Calculated properties

gaseous PtS2, name: platinum disulfide | ωB97M-V//ωB97X-D3(BJ) (remark: spin-contaminated) | Pt 5d share of the orbital emptied by vertical ionization: 37 % | S 3p share of the orbital emptied by vertical ionization: 36 % | Pt 6s share of the orbital emptied by vertical ionization: 25 % | root-mean-square radius of the orbital emptied by vertical ionization: 1.7 Å
gaseous ReCl, name: rhenium monochloride | r²SCAN-D4//ωB97X-D3(BJ) (remark: a ground state's spin is unsure) | electronic energy of the septet relative to the quintet: -0.31 eV